An interstitial manganese atom (Mn_i) in elemental silicon (charge +2, spin 5/2, about Td symmetry, nucleus: Si with 4 Si at 2.35 to 2.36 Å, 4.54 Å from the atom with the most spin, mean of 12 alike) was studied in DD-PBE0 on HSE06 geometries (remark: the isotropic part lacks core polarization), where its ²⁹Si isotropic hyperfine coupling constant equals -1.26 MHz and its b(²⁹Si) (A∥ = a + 2b) equals -0.25 MHz.